## rhombohedral BaTiO3 (R3m), vanadium (V, which isn't a vacancy) on Ti's site
HSE06 results
remark: this method missed its lab check on levels
emission width at 300 K (hole capture at charge 0): 0.74 eV

## HfZrO4 (P21), Pt on Hf's site, an ordered alloy
DD-RSH-CAM results
emission width at 300 K (hole capture at charge -1): 0.78 eV